First-principles data

Within HSE06 (partly with r2SCAN force constants) + T-matrix and Boltzmann transport, a Na interstitial defect in 4H-SiC (4H polytype, +1 charge state, defect concentration 1×10²⁰ cm⁻³, free-carrier scattering neglected) (remark: the same calculation in r2SCAN missed its lab check on dopants that give free carriers; the defect's scattering is probably a little low; from a small supercell, whose images affect the defect strongly) is found to have a mean phonon-defect scattering rate from the force-constant change alone (2 THz) of 0.049 ns⁻¹, a mean phonon-defect scattering rate from the force-constant change alone (3 THz) of 0.26 ns⁻¹, a mean phonon-defect scattering rate from the force-constant change alone (4 THz) of 0.86 ns⁻¹, a mean phonon-defect scattering rate from the force-constant change alone (6 THz) of 5.2 ns⁻¹, a mean phonon-defect scattering rate from the force-constant change alone (8 THz) of 35 ns⁻¹ and a mean phonon-defect scattering rate from the force-constant change alone (12 THz) of 120 ns⁻¹.

Within PBEsol (partly with r2SCAN force constants) + T-matrix and Boltzmann transport, a H interstitial defect in cubic BAs in F-43m (neutral charge state, 1 unpaired electron, defect concentration 1 × 10²⁰ cm⁻³) (remark: the same calculation in r2SCAN missed its lab check; leaves out scattering by the defect's spin or reorientation; from a small supercell, whose images affect the defect strongly; rough, as an atom is too loosely held to be harmonic) is found to have a mean phonon-defect scattering rate from the force-constant change alone (1.5 THz) of 0.27 ns⁻¹, a mean phonon-defect scattering rate from the force-constant change alone (2 THz) of 1.0 ns⁻¹, a mean phonon-defect scattering rate from the force-constant change alone (3 THz) of 12 ns⁻¹, a mean phonon-defect scattering rate from the force-constant change alone (4 THz) of 86 ns⁻¹, a mean phonon-defect scattering rate from the force-constant change alone (6 THz) of 32 ns⁻¹ and a mean phonon-defect scattering rate from the force-constant change alone (8 THz) of 24 ns⁻¹.

Within r2SCAN + T-matrix and Boltzmann transport, S on O's site in β-Ga2O3 in C2/m (threefold (two octahedral Ga neighbors) O site, neutral, 1e20 defects/cm³) (remark: this method missed its lab check) is found to have a mean phonon-defect scattering rate from the force-constant change alone (1.5 THz) of 0.36 ns⁻¹, a mean phonon-defect scattering rate from the force-constant change alone (2 THz) of 1.7 ns⁻¹, a mean phonon-defect scattering rate from the force-constant change alone (3 THz) of 11 ns⁻¹, a mean phonon-defect scattering rate from the force-constant change alone (4 THz) of 44 ns⁻¹ and a mean phonon-defect scattering rate from the force-constant change alone (6 THz) of 48 ns⁻¹.

An I-on-As substitution in GaAs (N<sub>defect</sub> = 1e20 cm^-3, charge state +2, free-carrier scattering omitted) was studied in r2SCAN + T-matrix and Boltzmann transport (remark: this method missed its lab check on dopants that give free carriers; the defect's scattering is probably a little low), where its mean phonon-defect scattering rate from the force-constant change alone (0.5 THz) equals 0.041 ns⁻¹, its mean phonon-defect scattering rate from the force-constant change alone (1 THz) equals 0.85 ns⁻¹, its mean phonon-defect scattering rate from the force-constant change alone (1.5 THz) equals 9.3 ns⁻¹, its mean phonon-defect scattering rate from the force-constant change alone (2 THz) equals 45 ns⁻¹, its mean phonon-defect scattering rate from the force-constant change alone (3 THz) equals 32 ns⁻¹ and its mean phonon-defect scattering rate from the force-constant change alone (4 THz) equals 160 ns⁻¹.

Within PBEsol (partly with r2SCAN force constants) + T-matrix and Boltzmann transport, C on Al's site in zinc-blende AlAs in F-43m (charge +1, no free-carrier scattering, 1e20 defects/cm³) (remark: the same calculation in r2SCAN missed its lab check on dopants that give free carriers; the defect's scattering is probably a little low) is found to have a mean phonon-defect scattering rate from the force-constant change alone (0.5 THz) of 0.0072 ns⁻¹, a mean phonon-defect scattering rate from the force-constant change alone (1 THz) of 0.19 ns⁻¹, a mean phonon-defect scattering rate from the force-constant change alone (1.5 THz) of 2.0 ns⁻¹, a mean phonon-defect scattering rate from the force-constant change alone (2 THz) of 20 ns⁻¹, a mean phonon-defect scattering rate from the force-constant change alone (3 THz) of 110 ns⁻¹ and a mean phonon-defect scattering rate from the force-constant change alone (4 THz) of 110 ns⁻¹.

An Er-on-In substitution in c-In<sub>2</sub>O<sub>3</sub> (indium site of C2 point symmetry, uncharged, [defect] = 1 × 10²⁶ m⁻³) was studied in r2SCAN + T-matrix and Boltzmann transport (remark: this method missed its lab check), where its mean phonon-defect scattering rate from the force-constant change alone (0.5 THz) equals 0.0017 ns⁻¹, its mean phonon-defect scattering rate from the force-constant change alone (1 THz) equals 0.026 ns⁻¹, its mean phonon-defect scattering rate from the force-constant change alone (1.5 THz) equals 0.14 ns⁻¹, its mean phonon-defect scattering rate from the force-constant change alone (2 THz) equals 0.53 ns⁻¹, its mean phonon-defect scattering rate from the force-constant change alone (3 THz) equals 3.4 ns⁻¹ and its mean phonon-defect scattering rate from the force-constant change alone (4 THz) equals 3.9 ns⁻¹.

Within PBEsol (partly with r2SCAN force constants) + T-matrix and Boltzmann transport, a W-on-In substitution in InP (q = +1, S = 2/2, without phonon–carrier scattering, n<sub>def</sub> = 1×10²⁰ cm⁻³) (remark: the same calculation in r2SCAN missed its lab check on dopants that give free carriers; the defect's scattering is probably a little low; leaves out scattering by the defect's spin or reorientation) is found to have a mean phonon-defect scattering rate from the force-constant change alone (0.5 THz) of 0.014 ns⁻¹, a mean phonon-defect scattering rate from the force-constant change alone (1 THz) of 0.78 ns⁻¹, a mean phonon-defect scattering rate from the force-constant change alone (1.5 THz) of 16 ns⁻¹, a mean phonon-defect scattering rate from the force-constant change alone (2 THz) of 50 ns⁻¹ and a mean phonon-defect scattering rate from the force-constant change alone (3 THz) of 7.0 ns⁻¹.

Within r2SCAN + T-matrix and Boltzmann transport, a Zr-on-Al substitution in corundum (Al<sub>2</sub>O<sub>3</sub>) (N<sub>defect</sub> = 1e20 cm^-3, charge state +1, free-carrier scattering omitted) (remark: this method missed its lab check on dopants that give free carriers; the defect's scattering is probably a little low) is found to have a mean phonon-defect scattering rate from the force-constant change alone (2 THz) of 0.48 ns⁻¹, a mean phonon-defect scattering rate from the force-constant change alone (3 THz) of 2.8 ns⁻¹, a mean phonon-defect scattering rate from the force-constant change alone (4 THz) of 12 ns⁻¹, a mean phonon-defect scattering rate from the force-constant change alone (6 THz) of 150 ns⁻¹, a mean phonon-defect scattering rate from the force-constant change alone (8 THz) of 120 ns⁻¹ and a mean phonon-defect scattering rate from the force-constant change alone (12 THz) of 120 ns⁻¹.

Within HSE06 (partly with r2SCAN force constants) + T-matrix and Boltzmann transport, a B-on-P substitution in zinc-blende AlP (N<sub>defect</sub> = 1e20 cm^-3, charge state -2, free-carrier scattering omitted) (remark: the same calculation in r2SCAN missed its lab check on dopants that give free carriers; the defect's scattering is probably a little low) is found to have a mean phonon-defect scattering rate from the force-constant change alone (1 THz) of 0.010 ns⁻¹, a mean phonon-defect scattering rate from the force-constant change alone (1.5 THz) of 0.074 ns⁻¹, a mean phonon-defect scattering rate from the force-constant change alone (2 THz) of 0.27 ns⁻¹, a mean phonon-defect scattering rate from the force-constant change alone (3 THz) of 2.3 ns⁻¹, a mean phonon-defect scattering rate from the force-constant change alone (4 THz) of 13 ns⁻¹ and a mean phonon-defect scattering rate from the force-constant change alone (6 THz) of 15 ns⁻¹.

Within r2SCAN + T-matrix and Boltzmann transport, a Si-on-N substitution in GaN (N<sub>defect</sub> = 1e20 cm^-3, charge state -1, free-carrier scattering omitted) (remark: this method missed its lab check on dopants that give free carriers; the defect's scattering is probably a little low; the change in the bonds probably reaches beyond the atoms calculated) is found to have a mean phonon-defect scattering rate from the force-constant change alone (1 THz) of 0.079 ns⁻¹, a mean phonon-defect scattering rate from the force-constant change alone (1.5 THz) of 0.42 ns⁻¹, a mean phonon-defect scattering rate from the force-constant change alone (2 THz) of 1.5 ns⁻¹, a mean phonon-defect scattering rate from the force-constant change alone (3 THz) of 13 ns⁻¹, a mean phonon-defect scattering rate from the force-constant change alone (4 THz) of 91 ns⁻¹ and a mean phonon-defect scattering rate from the force-constant change alone (6 THz) of 69 ns⁻¹.

Within PBEsol (partly with r2SCAN force constants) + T-matrix and Boltzmann transport, a Cu interstitial defect in Si (N<sub>defect</sub> = 1e20 cm^-3, charge state +1, free-carrier scattering omitted) (remark: the same calculation in r2SCAN missed its lab check on dopants that give free carriers) is found to have a mean phonon-defect scattering rate from the force-constant change alone (1 THz) of 0.026 ns⁻¹, a mean phonon-defect scattering rate from the force-constant change alone (1.5 THz) of 0.16 ns⁻¹, a mean phonon-defect scattering rate from the force-constant change alone (2 THz) of 0.83 ns⁻¹, a mean phonon-defect scattering rate from the force-constant change alone (3 THz) of 110 ns⁻¹, a mean phonon-defect scattering rate from the force-constant change alone (4 THz) of 53 ns⁻¹ and a mean phonon-defect scattering rate from the force-constant change alone (6 THz) of 40 ns⁻¹.

A P interstitial defect in MgO (N<sub>defect</sub> = 1e20 cm^-3, charge state +3, free-carrier scattering omitted) was studied in HSE06 (partly with r2SCAN force constants) + T-matrix and Boltzmann transport (remark: the same calculation in r2SCAN missed its lab check on dopants that give free carriers; the defect's scattering is probably a little low), where its mean phonon-defect scattering rate from the force-constant change alone (2 THz) equals 20 ns⁻¹, its mean phonon-defect scattering rate from the force-constant change alone (3 THz) equals 110 ns⁻¹, its mean phonon-defect scattering rate from the force-constant change alone (4 THz) equals 240 ns⁻¹, its mean phonon-defect scattering rate from the force-constant change alone (6 THz) equals 400 ns⁻¹, its mean phonon-defect scattering rate from the force-constant change alone (8 THz) equals 330 ns⁻¹ and its mean phonon-defect scattering rate from the force-constant change alone (12 THz) equals 340 ns⁻¹.

Co on Al's site in wurtzite AlN in P63mc (charge -1, 3 unpaired electrons, no free-carrier scattering, 1e20 defects/cm³) was studied in HSE06 (partly with r2SCAN force constants) + T-matrix and Boltzmann transport (remark: the same calculation in r2SCAN missed its lab check on dopants that give free carriers; the defect's scattering is probably a little low; leaves out scattering by the defect's spin or reorientation), where its mean phonon-defect scattering rate from the force-constant change alone (2 THz) equals 0.13 ns⁻¹, its mean phonon-defect scattering rate from the force-constant change alone (3 THz) equals 0.69 ns⁻¹, its mean phonon-defect scattering rate from the force-constant change alone (4 THz) equals 2.4 ns⁻¹, its mean phonon-defect scattering rate from the force-constant change alone (6 THz) equals 34 ns⁻¹, its mean phonon-defect scattering rate from the force-constant change alone (8 THz) equals 68 ns⁻¹ and its mean phonon-defect scattering rate from the force-constant change alone (12 THz) equals 54 ns⁻¹.

A Mg-on-Zn substitution in ZnO (N<sub>defect</sub> = 1E+20 cm-3, zero defect charge) was studied in HSE06 (partly with r2SCAN force constants) + T-matrix and Boltzmann transport (remark: the same calculation in r2SCAN missed its lab check), where its mean phonon-defect scattering rate from the force-constant change alone (1.5 THz) equals 0.042 ns⁻¹, its mean phonon-defect scattering rate from the force-constant change alone (2 THz) equals 0.14 ns⁻¹, its mean phonon-defect scattering rate from the force-constant change alone (3 THz) equals 2.2 ns⁻¹ and its mean phonon-defect scattering rate from the force-constant change alone (4 THz) equals 5.5 ns⁻¹.

Interstitial Li in zinc-blende InAs in F-43m (charge +1, no free-carrier scattering, 1e20 defects/cm³) was studied in HSE06 (partly with r2SCAN force constants) + T-matrix and Boltzmann transport (remark: the same calculation in r2SCAN missed its lab check on dopants that give free carriers; the defect's scattering is probably a little low), where its mean phonon-defect scattering rate from the force-constant change alone (0.5 THz) equals 0.017 ns⁻¹, its mean phonon-defect scattering rate from the force-constant change alone (1 THz) equals 0.56 ns⁻¹, its mean phonon-defect scattering rate from the force-constant change alone (1.5 THz) equals 11 ns⁻¹ and its mean phonon-defect scattering rate from the force-constant change alone (2 THz) equals 42 ns⁻¹.

Within r2SCAN + T-matrix and Boltzmann transport, Fe on Ge's site in zinc-blende GeSi in F-43m (ordered model, charge -1, 1 unpaired electron, no free-carrier scattering, 1e20 defects/cm³) (remark: this method missed its lab check on dopants that give free carriers; leaves out scattering by the defect's spin or reorientation; rough, as its electronic state depends on the k-points; the real, disordered material conducts heat much less well) is found to have a mean phonon-defect scattering rate from the force-constant change alone (0.5 THz) of 1.1 ns⁻¹, a mean phonon-defect scattering rate from the force-constant change alone (1 THz) of 83 ns⁻¹, a mean phonon-defect scattering rate from the force-constant change alone (1.5 THz) of 260 ns⁻¹, a mean phonon-defect scattering rate from the force-constant change alone (2 THz) of 62 ns⁻¹, a mean phonon-defect scattering rate from the force-constant change alone (3 THz) of 56 ns⁻¹ and a mean phonon-defect scattering rate from the force-constant change alone (4 THz) of 58 ns⁻¹.

Within PBEsol (partly with r2SCAN force constants) + T-matrix and Boltzmann transport, a Ge-on-Sb substitution in AlSb (N<sub>defect</sub> = 1e20 cm^-3, charge state -1, free-carrier scattering omitted) (remark: the same calculation in r2SCAN missed its lab check on dopants that give free carriers; the defect's scattering is probably a little low) is found to have a mean phonon-defect scattering rate from the force-constant change alone (0.5 THz) of 0.0020 ns⁻¹, a mean phonon-defect scattering rate from the force-constant change alone (1 THz) of 0.047 ns⁻¹, a mean phonon-defect scattering rate from the force-constant change alone (1.5 THz) of 1.5 ns⁻¹, a mean phonon-defect scattering rate from the force-constant change alone (2 THz) of 5.5 ns⁻¹ and a mean phonon-defect scattering rate from the force-constant change alone (3 THz) of 2.1 ns⁻¹.

Within r2SCAN + T-matrix and Boltzmann transport, O on C's site in C in Fd-3m (charge -1, 1 unpaired electron, no free-carrier scattering, 1e20 defects/cm³) (remark: this method missed its lab check on dopants that give free carriers; leaves out scattering by the defect's spin or reorientation; rough, as its spin state depends on the k-points) is found to have a mean phonon-defect scattering rate from the force-constant change alone (4 THz) of 0.42 ns⁻¹, a mean phonon-defect scattering rate from the force-constant change alone (6 THz) of 2.6 ns⁻¹, a mean phonon-defect scattering rate from the force-constant change alone (8 THz) of 12 ns⁻¹, a mean phonon-defect scattering rate from the force-constant change alone (12 THz) of 170 ns⁻¹, a mean phonon-defect scattering rate from the force-constant change alone (16 THz) of 140 ns⁻¹ and a mean phonon-defect scattering rate from the force-constant change alone (24 THz) of 100 ns⁻¹.

Within HSE06 (partly with r2SCAN force constants) + T-matrix and Boltzmann transport, a C-on-Be substitution in wurtzite BeO in P6<sub>3</sub>mc (1E20 defects/cm3 of charge -4, C shifted off its lattice site (interstitial-like, adjacent vacancy), phonon scattering by carriers not included) (remark: the same calculation in r2SCAN missed its lab check on dopants that give free carriers; the defect's scattering is probably a little low) is found to have a mean phonon-defect scattering rate from the force-constant change alone (3 THz) of 12 ns⁻¹, a mean phonon-defect scattering rate from the force-constant change alone (4 THz) of 62 ns⁻¹, a mean phonon-defect scattering rate from the force-constant change alone (6 THz) of 290 ns⁻¹, a mean phonon-defect scattering rate from the force-constant change alone (8 THz) of 300 ns⁻¹, a mean phonon-defect scattering rate from the force-constant change alone (12 THz) of 280 ns⁻¹ and a mean phonon-defect scattering rate from the force-constant change alone (16 THz) of 350 ns⁻¹.

Within PBEsol (partly with r2SCAN force constants) + T-matrix and Boltzmann transport, an Au interstitial defect in Ge (N<sub>defect</sub> = 1e20 cm^-3, charge state +1, free-carrier scattering omitted) (remark: the same calculation in r2SCAN missed its lab check on dopants that give free carriers; the host's gap nearly or wholly closes in this functional; rough, as an atom is too loosely held to be harmonic; sensitive to a small gap between the defect's levels) is found to have a mean phonon-defect scattering rate from the force-constant change alone (0.5 THz) of 0.073 ns⁻¹, a mean phonon-defect scattering rate from the force-constant change alone (1 THz) of 1.9 ns⁻¹, a mean phonon-defect scattering rate from the force-constant change alone (1.5 THz) of 110 ns⁻¹, a mean phonon-defect scattering rate from the force-constant change alone (2 THz) of 95 ns⁻¹, a mean phonon-defect scattering rate from the force-constant change alone (3 THz) of 75 ns⁻¹ and a mean phonon-defect scattering rate from the force-constant change alone (4 THz) of 170 ns⁻¹.

Within r2SCAN + T-matrix and Boltzmann transport, an Al-on-B substitution in zinc-blende BN (N<sub>defect</sub> = 1E+20 cm-3, zero defect charge) (remark: this method missed its lab check) is found to have a mean phonon-defect scattering rate from the force-constant change alone (3 THz) of 0.052 ns⁻¹, a mean phonon-defect scattering rate from the force-constant change alone (4 THz) of 0.17 ns⁻¹, a mean phonon-defect scattering rate from the force-constant change alone (6 THz) of 1.0 ns⁻¹, a mean phonon-defect scattering rate from the force-constant change alone (8 THz) of 4.1 ns⁻¹, a mean phonon-defect scattering rate from the force-constant change alone (12 THz) of 47 ns⁻¹ and a mean phonon-defect scattering rate from the force-constant change alone (16 THz) of 99 ns⁻¹.

Within HSE06 (partly with r2SCAN force constants) + T-matrix and Boltzmann transport, a Si-on-Hf substitution in baddeleyite-type HfO<sub>2</sub> (N<sub>defect</sub> = 1e20 cm^-3, charge state -2, free-carrier scattering omitted) (remark: the same calculation in r2SCAN missed its lab check on dopants that give free carriers; the defect's scattering is probably a little low; the host's anharmonic force constants fit less well than usual) is found to have a mean phonon-defect scattering rate from the force-constant change alone (1.5 THz) of 5.7 ns⁻¹, a mean phonon-defect scattering rate from the force-constant change alone (2 THz) of 25 ns⁻¹, a mean phonon-defect scattering rate from the force-constant change alone (3 THz) of 88 ns⁻¹, a mean phonon-defect scattering rate from the force-constant change alone (4 THz) of 77 ns⁻¹, a mean phonon-defect scattering rate from the force-constant change alone (6 THz) of 80 ns⁻¹ and a mean phonon-defect scattering rate from the force-constant change alone (8 THz) of 110 ns⁻¹.

Within HSE06 (partly with r2SCAN force constants) + T-matrix and Boltzmann transport, a Nb-on-Sn substitution in tetragonal rutile SnO<sub>2</sub> (N<sub>defect</sub> = 1e20 cm^-3, charge state +1, free-carrier scattering omitted) (remark: the same calculation in r2SCAN missed its lab check on dopants that give free carriers; the defect's scattering is probably a little low; the change in the bonds probably reaches beyond the atoms calculated) is found to have a mean phonon-defect scattering rate from the force-constant change alone (1.5 THz) of 0.38 ns⁻¹, a mean phonon-defect scattering rate from the force-constant change alone (2 THz) of 3.5 ns⁻¹, a mean phonon-defect scattering rate from the force-constant change alone (3 THz) of 40 ns⁻¹, a mean phonon-defect scattering rate from the force-constant change alone (4 THz) of 37 ns⁻¹, a mean phonon-defect scattering rate from the force-constant change alone (6 THz) of 22 ns⁻¹ and a mean phonon-defect scattering rate from the force-constant change alone (8 THz) of 59 ns⁻¹.